Crystal	Symmetry	Case	Method	Remark	E_f [eV atom⁻¹]	experimental value
GaInBP₃	P3m1	-	PET-OMat-S (machine-learned potential)	-	-0.03	-
sodium azide	R3̄m	started as R3m	PET-OMat-S (machine-learned potential)	-	-0.20	formation enthalpy 21.71 kJ/mol, or 0.05625 eV/atom (298 K)
MgTiSe3	R-3	-	TPSS	doubtful: it includes the strain energy of another functional's geometry	-1.16	-
MgCuO₂	R3m	-	DFT (r2SCAN)	-	-1.68	-
TaMo2B6	R-3m	-	DFT (PBE)	-	-0.42	-
W2IrCu	Pmm2	-	DFT (PBEsol)	-	0.00	-
CdIrSi3	I4mm	-	PET-MAD-S 1.6 (machine-learned potential)	-	-0.13	-
BaB₂H₂	P3̄m1	-	MACE-MPA-0 (machine-learned potential)	-	0.09	-
Mg4Ag4Sb3As	P-43m	-	DFT-LDA	-	-0.26	-
TaVMoP₃	P3m1	-	DFT (r2SCAN)	-	-0.85	-
anatase-type tin dioxide	-	-	DFT (PBEsol)	-	-1.68	SnO2 (rutile, P42/mnm): formation enthalpy -2.006 eV/atom
AuIn₂	Fm3̄m	-	PBE+SOC	-	-0.25	formation enthalpy -18 kcal/mol (298.15 K)
HfTaC	P3m1	-	PET-MAD-S 1.6 (machine-learned potential)	-	-0.76	-
CsCl-type RhMg	-	-	DFT (PBE)	-	-0.33	-
InAl₂P₂As	I4̄m2	-	DFT (PBEsol)	-	-0.40	-
Ti2WRu3	P4/mmm	-	DFT (PBEsol)	-	-0.42	-